Ba2AlSbO6 [P4/mmm], neutral O vacancy (next to 2 Sb), 30-atom cell, from the pure elements by PBE => defect formation energy 3.18 eV
RhCuAl$_2$ [Pmm2], neutral V$_\text{Rh}$ (site 3 of 3), 24-atom supercell, referenced to the pure elements by PBEsol => defect formation energy 2.02 eV
Hf$_2$NbTi$_3$C$_6$ [C2/m], neutral V$_\text{Ti}$ (site 2 of 2), 24-atom supercell, referenced to the pure elements by PBE => defect formation energy 8.47 eV
TiNbMoSi$_6$ [P2], neutral V$_\text{Mo}$, 36-atom supercell, referenced to the pure elements by PET-OMat-S (machine-learned potential) => defect formation energy 3.90 eV
La$_5$YO$_9$ [P3m1], neutral V$_\text{La}$ (site 2 of 5), 45-atom supercell, referenced to the pure elements by PBEsol (remark: doubtful: it includes the strain energy of another functional's geometry) => defect formation energy 12.74 eV
Cu$_2$InScO$_4$ [P-3m1], neutral V$_\text{In}$, 32-atom supercell, referenced to the pure elements by PBEsol => defect formation energy 6.04 eV
ordered Al$_{1.5}$Ga$_{0.5}$O$_3$ [Cm], neutral V$_\text{O}$ (site 6 of 6), 30-atom supercell, referenced to the pure elements by PBE+D3(BJ) (remark: doubtful: it includes the strain energy of another functional's geometry) => defect formation energy 6.59 eV
ordered ZnSi$_{0.5}$Ge$_{0.5}$As$_2$ [I-4], neutral V$_\text{As}$, 40-atom supercell, referenced to the pure elements by PET-MAD-S 1.6+D3(BJ) (machine-learned potential) => defect formation energy 2.70 eV